r2SCAN predicts that a (001) slab of PdNi₄S₈ [F-43m, no. 216] (4.7-Å-thick slab) has a mean distance to the nearest neighbour of 2.205 Å, a distance between the film's outermost nuclei of 2.770 Å and a shortest distance between two atoms of 2.200 Å.

HSE06 predicts that a neutral carbon vacancy (next to 5 Hf and 1 Ta) in Hf₅Ta₂C₇ [P-1, no. 2] (28-site supercell, all Δμ = 0 relative to the elemental phases) (remark: doubtful: it includes the strain energy of another functional's geometry) has a defect formation energy of 1.38 eV.

HSE06 gives sulfur-site tellurium (next to 3 Zr) in a sheet of ordered Hf₀.₂₅Zr₀.₇₅S₂ (1 out of 24) an electron affinity of 5.08 eV.

PBEsol gives a neutral As vacancy (site 1 of 2) in LiAs [P21/c] (32-atom cell, Li-rich) a defect formation energy of 0.17 eV.